BaZnO2 (P3121) was studied in py-sc-fermi, on r2SCAN's energies with HSE06's band edges (remark: or less), where its log₁₀(ne/cm⁻³) at 300 K equals 8.1.